Simulation summary

Q: What does PBE0-D3(BJ) give for the gas-phase reaction Hf(MeCp)2Me(OMe) + HF → Hf(MeCp)2MeF + MeOH (remark: not checked against measurements; the reactants first form a complex; the barrier from the reactants' complex may be much higher)?
A: The enthalpy of activation, ΔH‡, at T = 298 K for a single step, with separated reactants as the zero of enthalpy is -23.0 kJ/mol and the ΔS^‡ of the elementary step at 298 K and 1 bar, vs. separated reactants is -162 J/(mol K).